Al2AsSb [P3m1, #156] by DFT-PBEsol -> bulk modulus 61 GPa
Mg2HgO3 [Cmcm, #63] by PET-OMat-S (machine-learned potential) -> bulk modulus 124 GPa
TaMoSSe3 [P3m1] by rVV10 -> bulk modulus 50 GPa
InGaS2 [P21/m] by DFT-PBEsol -> bulk modulus 17 GPa
V5Ir [Cmmm, #65] by SevenNet-l3i5 (machine-learned potential) -> bulk modulus 213 GPa
AgPdIn2Bi2 [F222, #22] by PET-MAD-S 1.6 (machine-learned potential) -> bulk modulus 62 GPa
Zn3Se2Te [C222] by Stillinger-Weber (force field) -> bulk modulus 73 GPa
ZrNbMoP3 [R3, #146] by DFT-PBEsol -> bulk modulus 188 GPa
VIrNi [P63/mmc] by SevenNet-0 (machine-learned potential) -> bulk modulus 212 GPa
Ta2HfSi6 [C222, #21] by DFT-PBEsol -> bulk modulus 180 GPa
SrGaAlTe4 [P4/nbm, #125] by PET-OMat-S (machine-learned potential) -> bulk modulus 22 GPa
RbAu3Si [R3m] by DFT (LDA) -> bulk modulus 77 GPa
Zr2Se3Te [P3m1] by rVV10 -> bulk modulus 33 GPa
RbIn2TlSe4 [P-6m2] by DFT-PBEsol -> bulk modulus 43 GPa
MgWF6 [Fm-3m, #225] by DFT-PBEsol -> bulk modulus 81 GPa
Ga2I3Br [C2, #5] by rVV10 -> bulk modulus 13 GPa